Computed values

the gas-phase dissociative ionization e⁻ + Sn(OH)(acac) → Sn(acac)⁺ + OH + 2 e⁻, acac: acetylacetonato by r2SCAN-D4//ωB97X-D3(BJ) (remark: not checked against measurements) → thermochemical threshold at 0 K 9.67 eV
gas-phase dissociative electron attachment e⁻ + InMePh → InMe + Ph⁻ by B2GP-PLYP-D3(BJ)//ωB97X-D3(BJ) (remark: not checked against measurements) → thermochemical threshold at 0 K 0.52 eV
ClO⁺ formation from gas-phase HOCl (e⁻ + HOCl → ClO⁺ + H + 2e⁻) by PBE0-D3(BJ)//ωB97X-D3(BJ) (remark: not checked against measurements) → thermochemical threshold at 0 K 14.59 eV
WF₅ + H⁺ + 2e⁻ channel in the electron ionization of gas-phase WHF₅ by CCSD(T)//ωB97X-D3(BJ) (remark: not checked against measurements) → thermochemical threshold at 0 K 15.59 eV